- tetragonal FeNi2Pt intermetallic (P4/mmm): r²SCAN net spin moment 1.33 Bohr magnetons per atom
- triclinic TlMg2SbO6 (P-1): r2SCAN+rVV10 net spin moment 0.00 Bohr magnetons per atom
- Ti4VC5 (C2/m): r²SCAN net spin moment 0.00 Bohr magnetons per atom
- trigonal Al4Ir2O9 (aluminum iridium oxide) (P-3c1): HSE06 net spin moment 0.00 Bohr magnetons per atom
- Cu3Si (I4/mmm): PBEsol net spin moment 0.00 Bohr magnetons per atom
- Ge3Te2Se (P3m1): r2SCAN+rVV10 net spin moment 0.00 Bohr magnetons per atom
- MgIn4P4Te (R3m): r2SCAN+rVV10 net spin moment 0.00 Bohr magnetons per atom
- orthorhombic Pt2TiO6 (platinum titanium oxide) (Pnma): r2SCAN+U net spin moment 0.00 Bohr magnetons per atom
- trigonal K3Na3Sc2In4O12 (P-3m1): r²SCAN net spin moment 0.00 Bohr magnetons per atom
- trigonal TiVC2 (titanium vanadium carbide) (P-3m1): r²SCAN net spin moment 0.00 Bohr magnetons per atom
- KYF4 (P4/mmm): r²SCAN net spin moment 0.00 Bohr magnetons per atom
- Ga13O6Se9 (C2): r²SCAN net spin moment 0.00 Bohr magnetons per atom
- tetragonal Bi2ZnO6 (bismuth zinc oxide) (P4_2/mnm): HSE06 net spin moment 0.00 Bohr magnetons per atom
- GeSi2 (R-3): HSE06+D3 net spin moment 0.00 Bohr magnetons per atom
- monoclinic Rb2InAlSn4 intermetallic (P2_1): r²SCAN net spin moment 0.00 Bohr magnetons per atom
- tetragonal MnFeRh2 intermetallic (P4/mmm): r²SCAN net spin moment 2.29 Bohr magnetons per atom
- trigonal Ti2TaS6 (titanium tantalum sulfide) (P-31m): r²SCAN net spin moment 0.00 Bohr magnetons per atom
- PrCuAl (P-62m): r²SCAN (remark: 4f moments left out) net spin moment 0.00 Bohr magnetons per atom; vs measured: saturation moment per atom 0.567 μB (Fe2P type, printed per rare-earth atom)
- Ag3Ir5S9 (C2/m): HSE06 net spin moment 0.00 Bohr magnetons per atom
- tetragonal K2In2BiAs (potassium indium bismuth arsenide) (P4/nmm): r2SCAN+rVV10 net spin moment 0.00 Bohr magnetons per atom
- orthorhombic BaBi4Ti2Sn2O15 (Cmc2_1): r²SCAN net spin moment 0.00 Bohr magnetons per atom
- hexagonal DyCuIn intermetallic (P-62m): r²SCAN (remark: 4f moments left out) net spin moment 0.00 Bohr magnetons per atom
- rhombohedral Sc3AlTe6 (scandium aluminum telluride) (R3): r²SCAN net spin moment 0.00 Bohr magnetons per atom
- cubic RuRh3Be16Al4 intermetallic (P-43m): r²SCAN net spin moment 0.00 Bohr magnetons per atom
- SrHg3Ti4O12 (P63/mcm): r²SCAN net spin moment 0.00 Bohr magnetons per atom
- orthorhombic CuPdO2 (copper palladium oxide) (Pmna): r2SCAN+U net spin moment 0.00 Bohr magnetons per atom
- monoclinic Cu2MgPtO4 (copper magnesium platinum oxide) (P2/m): r2SCAN+U net spin moment 0.00 Bohr magnetons per atom
- cubic SnS2 (tin sulfide) (Fd-3m): HSE06 net spin moment 0.00 Bohr magnetons per atom
- orthorhombic IrSiTe (Pbca): HSEsol net spin moment 0.00 Bohr magnetons per atom
- monoclinic FeMoO3 (iron molybdenum oxide) (C2/m): r2SCAN+U net spin moment 0.40 Bohr magnetons per atom
- trigonal Re2BeB3 (rhenium beryllium boride) (P3m1): r²SCAN net spin moment 0.00 Bohr magnetons per atom
- orthorhombic AgMg2AlS4 (silver magnesium aluminum sulfide) (Cmmm): r2SCAN+rVV10 net spin moment 0.00 Bohr magnetons per atom